Computed values

Within DD-PBE0 on HSE06 geometries, interstitial copper in alpha-alumina (space group R-3c, No. 167) (charge +2, spin 1/2, about Ci symmetry, nucleus: Al with 6 O at 1.82 to 2.08 Å, 2.84 Å from the atom with the most spin, mean of 2 alike) is found to have a ²⁷Al quadrupolar coupling constant of -2.84 MHz and a N↑ − N↓ in the atom's Voronoi cell of 0.000 electrons.
Within DD-PBE0 on HSE06 geometries, a phosphorus dopant on a nitrogen site in 2H-aluminum nitride (charge +3, spin 1/2, about C1 symmetry, nucleus: Al with 3 N at 1.83 to 1.85 Å and 1 P at 2.51 Å, 2.51 Å from the atom with the most spin) (remark: a lower, rearranged state exists) is found to have a ²⁷Al quadrupolar coupling constant of 21.6 MHz and a N↑ − N↓ in the atom's Voronoi cell of 0.061 electrons.